With DFT-r2SCAN, we obtain for Al-site P at the coincidence interface of Al₃Sc(111) on O-terminated α-quartz SiO₂(0001) (lowest-energy site, one solute atom per 0.87 nm², 3:4 surface unit cell match, twist angle 30°, SiO₂ strain 1.7% and 1.7%) (remark: an idealized interface, with no sites tried inside the SiO2; the partner has distorted; a lower structure may exist) a shortest P-Al distance from the solute of 2.35 Å, a shortest P-Sc distance from the solute of 2.57 Å, a shortest P-O distance from the solute of 3.17 Å, a Bader charge of the P solute of -2.21 e and a Voronoi polyhedral volume of the P solute atom of 17.2 Å3.
Calculations on P substituting for Sc at the Σ11 (113)[1-10] symmetric tilt grain boundary in L12 Al3Sc (most stable site, one solute atom per 1.11 nm²) with DFT-r2SCAN yield a shortest P-Al distance from the solute of 2.37 Å, a shortest P-Sc distance from the solute of 2.69 Å, a Bader charge of the P solute of -2.43 e and a Voronoi polyhedral volume of the P solute atom of 16.8 Å3.